- BaCdPt in P4/nmm: PET-MAD-S 1.6 (machine-learned potential) volume 27.4 Å³ per atom